orthorhombic La3GaTe2 [Fddd], temperature: 300, mass of: Ga, mass: 300.0 by Boltzmann equation in r2SCAN, with Ga's mass set to 300 (remark: without scattering by electrons; metallic, and in good metals electrons carry most of the heat; the lattice part leaves out scattering by electrons, so may be too high) => b-axis lattice thermal conductivity at room temperature (BTE, r2SCAN) with the atomic mass of one element changed 4.38 W/(m·K), c-axis lattice thermal conductivity at room temperature from the Boltzmann transport equation in r2SCAN with the atomic mass of one element altered 3.11 W/(m·K)
orthorhombic sodium magnesium hydride (NaMgH3) [Pnma], start: r²SCAN by G0W0 from r2SCAN => lowest direct r2SCAN+G0W0 bandgap 6.22 eV, lowest direct bandgap relative to the fundamental bandgap (one-shot GW from r2SCAN) 0.00 eV
ZrAl3-type Pd3In [I4/mmm] by r2SCAN meta-GGA => cell volume per atom 16.0 Å³ per atom
GdCo3Si2 [Imma] by r2SCAN meta-GGA => net spin moment 1.17 μ_B/atom
orthorhombic Zr3Pd4Ge4 [Immm] by DFT (PBEsol) => bulk modulus B 166 GPa
Ga2SiSe [I-42d] by HSE06 hybrid DFT => calculated minimum direct band gap 1.78 eV, density ρ 4.38 g cm⁻³, formation energy with respect to competing phases 42 meV per atom
PbMn2Cl6 [P-31m] by r2SCAN+U+rVV10 => rigidity modulus 14 GPa, E 38 GPa
rhombohedral Lu3AlO6 [R-3] by r2SCAN, without spin-orbit coupling, over all directions => electron band mass 0.41 m₀
trigonal Zn2Mn2Nb2O9 [P-3c1] by r2SCAN meta-GGA => density ρ 5.60 g cm⁻³, formation energy with respect to competing phases 20 meV per atom, cohesive energy 5.52 eV per atom
monoclinic ScV3O9 [P2_1/m] by HSE06 hybrid DFT => enthalpy of formation -2.59 eV per atom
tetragonal Ta2Ni9Cu [P4/mmm] by r2SCAN meta-GGA (remark: the magnetic order is undecided) => net spin moment 0.04 μ_B/atom
rhombohedral TaBe3 [R-3m] by r2SCAN meta-GGA => net spin moment 0.00 μ_B/atom
orthorhombic HfMoTc [Cmcm] by r2SCAN+rVV10, for the best-conducting or the mean polarisation (remark: above a zero of ε1 at 1.07 eV that is too damped to count) => lowest plasmon excitation energy (polarization-averaged or polarized along the best-conducting direction) 21.44 eV
CsAsTeO6 [P312] by DD-RSH-CAM with spin-orbit coupling => calculated band gap 7.14 eV
orthorhombic La3Ir [Pnma] by r2SCAN meta-GGA => net spin moment 0.16 μ_B/atom
triclinic Na3Si3N5 [P-1] by r2SCAN meta-GGA => enthalpy of formation -0.96 eV per atom